Simulation summary

La2YLuO6 (P21/c), Mg substituting for Lu, 1 in 4 | HSE | net spin magnetization integrated over the cell 1 μ_B | largest single-site spin moment (m_max) 0.144 μ_B
alpha-NaVO3, N_O (2-fold site), 1 of 24 replaced | GGA-PBEsol | net spin magnetization integrated over the cell 1 μ_B | largest single-site spin moment (m_max) 0.523 μ_B
3R-YCuO2, Ti_Y, 1 of 7 replaced | GGA-PBEsol | net spin magnetization integrated over the cell 1 μ_B | largest single-site spin moment (m_max) 0.642 μ_B
Ta2O5 (Cmmm), C_O (site 1 of 3), 1 of 20 replaced | vdW-DF-cx | net spin magnetization integrated over the cell 2 μ_B | largest single-site spin moment (m_max) 1.395 μ_B
NiAg8 (I4/mmm), neutral O_i, calculated in a cell of 27 atoms | HSE | net spin magnetization integrated over the cell 1.26 μ_B | largest single-site spin moment (m_max) 0.875 μ_B
InNiF6 (R-3), Cd_In, 1 of 4 replaced | r²SCAN (remark: doubtful: the moment doesn't fit the electron count, so bands are partly filled on this k-mesh) | net spin magnetization integrated over the cell 4.409 μ_B | largest single-site spin moment (m_max) 2.120 μ_B
MnPd9Au2 (P4/mmm), Ag_Au, 1 of 4 replaced | GGA-PBEsol (remark: doubtful) | net spin magnetization integrated over the cell 9.857 μ_B
perovskite BaSnO3, Cr_Sn, 1 of 8 replaced | TPSS | net spin magnetization integrated over the cell 2 μ_B | largest single-site spin moment (m_max) 1.985 μ_B
ScGa3Al3N7 (Cm), Cd substituting for Al (site 2 of 3), 1 in 9 | GGA-PBEsol | net spin magnetization integrated over the cell 1 μ_B | largest single-site spin moment (m_max) 0.152 μ_B
HCrO2 (Pc), Mn_Cr, 1 of 12 replaced | DFT-LDA | net spin magnetization integrated over the cell 0.998 μ_B | largest single-site spin moment (m_max) 3.352 μ_B
Cd5Zn3Se2Te6 (R3m), neutral V_Cd (site 4 of 5), calculated in a cell of 48 atoms | GGA-PBEsol (remark: doubtful: the moment doesn't fit the electron count, so bands are partly filled on this k-mesh) | net spin magnetization integrated over the cell 0.732 μ_B | largest single-site spin moment (m_max) 0.070 μ_B
Rb3NaBe2F8 (P-3m1), neutral V_F (5-fold site), calculated in a cell of 28 atoms | r²SCAN | net spin magnetization integrated over the cell 1 μ_B | largest single-site spin moment (m_max) 0.050 μ_B
zircon (ZrSiO4), Sb_Zr, 1 of 8 replaced | GGA-PBEsol | net spin magnetization integrated over the cell 1 μ_B | largest single-site spin moment (m_max) 0.248 μ_B
Hf5S7Se3, Br_S (site 6 of 7) in a sheet, 1 of 14 replaced | r2SCAN+rVV10 (remark: doubtful) | net spin magnetization integrated over the cell 0.333 μ_B | largest single-site spin moment (m_max) 0.042 μ_B
In2GaP3 (Pmm2), neutral In_P (site 1 of 4), calculated in a cell of 24 atoms | WC (remark: doubtful: the moment doesn't fit the electron count, so bands are partly filled on this k-mesh) | net spin magnetization integrated over the cell 0.724 μ_B | largest single-site spin moment (m_max) 0.180 μ_B
Bi4S3Te3 (Cm), neutral Te_Bi (site 3 of 4), calculated in a cell of 30 atoms | DFT-LDA (remark: doubtful) | net spin magnetization integrated over the cell 0.457 μ_B | largest single-site spin moment (m_max) 0.074 μ_B